PBEsol+D3(BJ) gives the (112̄0) surface plane of rhombohedral Rb₄SSe (R3̄m, #166) (11.0 Å film) an ionization potential (IP) of 3.3 eV.